DFT results

Task: estimate the SCAN result for Sn substituting for Bi in LiBi [P4/mmm] (1 in 16) (remark: doubtful: it includes the strain energy of another functional's geometry).
Answer: substitution energy E<sub>sub</sub> 0.2 eV

Q: What does r²SCAN give for a phosphorus atom occupying a sulfur lattice site in Y<sub>6</sub>ZnTe<sub>3</sub>S<sub>2</sub> [C2/m] (1 out of 6)?
A: The substitution energy E<sub>sub</sub> is 0.6 eV.